DFT results

wurtzite AlN alloyed with B at 4.17% of the cation sites, stress-free, Al<sub>46</sub>B<sub>2</sub>N<sub>48</sub> SQS supercell, one configuration
functional: LDA
remark: the same calculation in r2SCAN+rVV10 missed its lab check
optical permittivity perpendicular to c: 4.49
optical permittivity along c: 4.70

wurtzite-type GaN with magnesium substituted on 25% and hafnium on 25% of the cation sites, stress-free, Ga<sub>24</sub>Mg<sub>12</sub>Hf<sub>12</sub>N<sub>48</sub> SQS supercell, one configuration
functional: HSE06
remark: the same calculation in r2SCAN+rVV10 missed its lab check
optical permittivity perpendicular to c: 5.24
optical permittivity along c: 5.44

wurtzite Al<sub>0.83</sub>Sc<sub>0.17</sub>N alloyed with In at 16.7% of the cation sites, stress-free, Al<sub>32</sub>Sc<sub>8</sub>In<sub>8</sub>N<sub>48</sub> SQS supercell, one configuration
functional: LDA
remark: the same calculation in r2SCAN+rVV10 missed its lab check
optical permittivity perpendicular to c: 5.33
optical permittivity along c: 5.58

wurtzite-type AlN with lithium substituted on 12.5% and hafnium on 25% of the cation sites, stress-free, Al<sub>30</sub>Hf<sub>12</sub>Li<sub>6</sub>N<sub>48</sub> SQS supercell, one configuration
functional: r2SCAN+rVV10
remark: this method missed its lab check
optical permittivity perpendicular to c: 5.00
optical permittivity along c: 5.35

wurtzite Al<sub>0.75</sub>Sc<sub>0.25</sub>N alloyed with Y at 12.5% of the cation sites, stress-free, Al<sub>30</sub>Sc<sub>12</sub>Y<sub>6</sub>N<sub>48</sub> SQS supercell, one configuration
functional: HSE06
remark: the same calculation in r2SCAN+rVV10 missed its lab check
optical permittivity perpendicular to c: 4.86
optical permittivity along c: 5.08

wurtzite GaN alloyed with Dy at 33.3% of the cation sites, stress-free, Ga<sub>32</sub>Dy<sub>16</sub>N<sub>48</sub> SQS supercell, one configuration
functional: r2SCAN+rVV10
remark: this method missed its lab check
optical permittivity perpendicular to c: 6.10
optical permittivity along c: 6.15

P6_3mc GaN, σ = 0
functional: LDA
remark: the same calculation in r2SCAN+rVV10 missed its lab check
optical permittivity perpendicular to c: 5.64
optical permittivity along c: 5.82

columnar-ordered Sc-substituted wurtzite GaN (Sc on 41.7% of cation sites, filled columns parallel to the c axis), Ga<sub>28</sub>Sc<sub>20</sub>N<sub>48</sub> supercell, zero stress
functional: PBEsol
remark: the same calculation in r2SCAN+rVV10 missed its lab check
optical permittivity perpendicular to c: 6.32
optical permittivity along c: 6.46

wurtzite-type AlN with calcium substituted on 8.33% and zirconium on 8.33% of the cation sites, (0001) growth plane, +3% biaxial strain, disorder represented by a single quasi-random Al<sub>40</sub>Ca<sub>4</sub>Zr<sub>4</sub>N<sub>48</sub> supercell
functional: r2SCAN+rVV10
remark: this method missed its lab check
optical permittivity perpendicular to c: 4.75
optical permittivity along c: 4.96

wurtzite Al<sub>0.75</sub>Sc<sub>0.25</sub>N alloyed with In at 12.5% of the cation sites, stress-free, Al<sub>30</sub>Sc<sub>12</sub>In<sub>6</sub>N<sub>48</sub> SQS supercell, one configuration
functional: r2SCAN+rVV10
remark: this method missed its lab check
optical permittivity perpendicular to c: 5.05
optical permittivity along c: 5.28

wurtzite Al<sub>0.83</sub>Sc<sub>0.17</sub>N alloyed with Lu at 16.7% of the cation sites, stress-free, Al<sub>32</sub>Sc<sub>8</sub>Lu<sub>8</sub>N<sub>48</sub> SQS supercell, one configuration
functional: HSE06
remark: the same calculation in r2SCAN+rVV10 missed its lab check
optical permittivity perpendicular to c: 4.77
optical permittivity along c: 4.95

wurtzite GaN with Zn on 6.25% of the cation sites and W on 2.08% of the cation sites, stress-free, one quasi-random Ga44Zn3WN48 cell
functional: HSE06
remark: the same calculation in r2SCAN+rVV10 missed its lab check
optical permittivity perpendicular to c: 5.23
optical permittivity along c: 5.40